{"formula": "Se2SnTe2Ti", "sg": "C2", "xc": "PBEsol", "highest Gamma-point phonon wavenumber of the calculated cell [1/cm]": 343.4}
{"formula": "monoclinic HfMo2O8", "sg": "C2/c", "case": "biaxial ε∥ = -2%, (001) plane", "xc": "PET-MAD-S 1.6 (machine-learned potential)", "mean atomic volume [Å³ per atom]": 12.5}
{"formula": "InW3", "sg": "Pm-3n", "xc": "MACE-MPA-0 (machine-learned potential)", "lowest zone-center optical phonon frequency (negative if imaginary) [1/cm]": 65.58}
{"formula": "BIr", "sg": "P4/nmm", "xc": "rSCAN", "mean atomic volume [Å³ per atom]": 10.7}
{"formula": "Cd5S3Se2", "sg": "I-4m2", "case": "uniaxial strain ε = -1% along [001]", "xc": "HSE06", "strain averaged over the two transverse directions [%]": 0.416}
{"formula": "As2Ga3LiTe2", "sg": "P-4m2", "xc": "PET-OMat-S (machine-learned potential)", "Voigt–Reuss–Hill shear modulus [GPa]": 20.23, "aggregate Young's modulus Y (VRH) [GPa]": 51.78, "elastic modulus C11 [GPa]": 83.99, "elastic modulus C12 [GPa]": 12.67, "elastic modulus C13 [GPa]": 25.68, "elastic modulus C33 [GPa]": 58.01}
{"formula": "Ag2AuZr", "sg": "I-4m2", "xc": "PET-OMAD-S (machine-learned potential)", "remark": "without LO-TO splitting", "highest optical phonon frequency at Γ [1/cm]": 179}
{"formula": "Cd5HgS3Se3", "sg": "P3m1", "xc": "r²SCAN", "formation energy [eV per atom]": -0.69}